Compound; Symmetry; Case; Functional; Remark; Result; experiment
orthorhombic Pa3O(011); Immm, no. 71; -; r2SCAN; -; surface energy per unit area 1.56 J/m2; -
monoclinic SrSiO2(OH)2; Cc, no. 9; -; HSE06; -; theoretical direct band gap 7.00 eV; -
monoclinic Na6Ca(SO4)4; P21/c, no. 14; -; HSE06; -; theoretical E_gap 7.26 eV; -
tetragonal Na4Cu6Mg2As4SeS12(211); I-42m, no. 121; -; r2SCAN; may be polar; surface energy per unit area 0.39 J/m2; -
Li2CdGeS4; Pmn21; -; r2SCAN+rVV10; -; "rigidity modulus 18 GPa; E-modulus 47 GPa"; -
tetragonal hafnium silicon selenide; P4/nmm, no. 129; -; r2SCAN+rVV10; -; "crystal elongation from the Wulff construction 1; Wulff shape flatness 4.21; Wulff area ratio A_{hkl}/A_total for the dominant form 67 %; ⟨γ⟩_Wulff 0.78 J/m2; 5 nm particle formation energy -0.974 eV per atom; Wadell sphericity of the Wulff polyhedron 0.67"; -
CoNi3Si4; P21/m; -; r2SCAN; -; "crystallographic density D_x 6.11 g/cm^3; decomposition energy ΔE_d (compound minus competing phases) 9 meV per atom; energy of cohesion 5.14 eV per atom; density of states at the Fermi level 0.26 per eV per atom"; -
CuAu-type InGaAs2(100); -; -; r2SCAN; -; surface energy per unit area 0.62 J/m2; -
triclinic GdZr7O15F; P1, no. 1; temperature: 1000; PET-OMat; -; thermal expansion anisotropy (α_max − α_min along the cell axes) from 300 K to 1000 K in MD with a universal potential 18.6 10⁻⁶/K; -
orthorhombic strontium selenogallate; Fddd, no. 70; -; r2SCAN; -; theoretical E_gap 2.51 eV; -
tetragonal dititanium carbide; I41/amd, no. 141; -; r2SCAN; -; bulk modulus B_0 169 GPa; -
orthorhombic K2ZnSe2; Ibam, no. 72; -; r2SCAN; -; ion-clamped dielectric constant (r²SCAN) 3.96; -
rhombohedral Sc6CO6; R-3m, no. 166; -; r2SCAN; -; bulk modulus B_0 168 GPa; -
Hg2Cd3S5; I-4m2; -; r2SCAN+rVV10; -; bulk modulus B_0 63 GPa; -
Ni3In2Si2; P21/m; (001) surface, slab: large; RPBE; -; H adsorption energy (RPBE) 0.22 eV; -
cubic Fe2WAl; Fm-3m, no. 225; -; PBEsol; -; net magnetization 0.00 μB per atom; -
monoclinic RbBa2Pt8(111); Cm, no. 8; -; r2SCAN; -; surface energy per unit area 1.09 J/m2; -
tetragonal MnIr2Pd; P4/nmm, no. 129; -; r2SCAN; -; formation energy from the elements -0.24 eV per atom; -
Y2Si3O3N4 melilite; -; -; PBEsol; -; bulk modulus B_0 165 GPa; -
cubic samarium mononitride; Fm-3m, no. 225; no spin; r2SCAN; -; formation energy from the elements -1.75 eV per atom; SmN (rock salt, Fm-3m): formation enthalpy = -330 kJ/mol, or -1.71 eV/atom
orthorhombic Ca2ScAlO5(001); Pnma, no. 62; -; r2SCAN; -; surface energy per unit area 1.35 J/m2; -
tetragonal Sc2Pt2SnSb(001); P-4m2, no. 115; -; r2SCAN; -; surface energy per unit area 1.34 J/m2; -
tetragonal Rh7AsP3; I4/mmm, no. 139; -; r2SCAN; -; "rigidity modulus 63 GPa; E-modulus 170 GPa"; -
Nb5N8; Cmm2; -; r2SCAN; -; theoretical E_gap 0.00 eV; -